DFT results

Q: What does PBE give for HfZr2TaSi4 in Pmmm, no. 47?
A: The density of electronic states g(E) within roughly 0.2 eV on either side of the Fermi level is 0.483 states/eV per atom.